At the RPBE level, Ti4Ni4SiGe3 (Pm) (remark: doubtful: it includes the strain energy of another functional's geometry) shows an E_mix (ref. TiNiGe and TiNiSi, both Pnma) of -0.185 meV/atom.